Calculated properties

We ran r2SCAN on the (110) surface of TaVC2 (tantalum vanadium carbide) (No. 123) (10.9 Å thick) and found that its E_surf is 1.50 J/m^2.
When the (11-20) ordered Ta0.5Nb0.5C surface (No. 187) (7.6 Å thick) is calculated with PBE, the E_surf is 2.41 J/m^2.
When the (0001) surface of alpha-quartz SiO2 (P3221) (9.1 Å film) is calculated with PET-OMAD-S (machine-learned potential), the E_surf is 2.34 J/m^2. When SiO2 (quartz, P3121) is measured, the mean surface energy is 0.78 J/m² (powder).
When the (10-10) surface of yuanjiangite (AuSn) (15.3 Å thick) is calculated with PET-MAD-S 1.6 (machine-learned potential), the E_surf is 0.69 J/m^2.
When the (11-20) surface of BeSnAs2 (beryllium tin arsenide) (No. 160) (3.9 Å thick) is calculated with PBE (remark: doubtful: it includes the strain energy of another functional's geometry), the E_surf is 0.53 J/m^2.
When the (11-20) hexagonal molybdenum phosphide surface (11.2 Å thick) is calculated with PBEsol, the E_surf is 2.71 J/m^2.
We ran r2SCAN on the (001) intermetallic MgCuAl2 surface (No. 63) (14.2 Å thick) (remark: doubtful: it includes the strain energy of another functional's geometry) and found that its E_surf is 1.54 J/m^2.
We ran PET-OMAD-S (machine-learned potential) on the (11-20) InGa2As2Bi surface (No. 156) (4.3 Å thick) and found that its E_surf is 0.34 J/m^2.
When the (0001) 4H-silver surface (No. 194) (11.7 Å thick) is calculated with PBE (remark: doubtful: it includes the strain energy of another functional's geometry), the E_surf is 0.73 J/m^2. As measured, Ag (Fm-3m) has a mean surface energy of 1.14 J/m².
When the (11-20) InGaPSb surface (No. 156) (4.2 Å thick) is calculated with LDA (remark: doubtful: it includes the strain energy of another functional's geometry), the E_surf is 0.53 J/m^2.
We ran PBEsol on the (100) surface of Ag2InGaSe4 (I-4) (6.0 Å film) and found that its E_surf is 0.58 J/m^2.
We ran PET-OMAD-S (machine-learned potential) on the (010) Ta2NbCN2 surface (No. 38) (4.6 Å thick) and found that its E_surf is 3.12 J/m^2.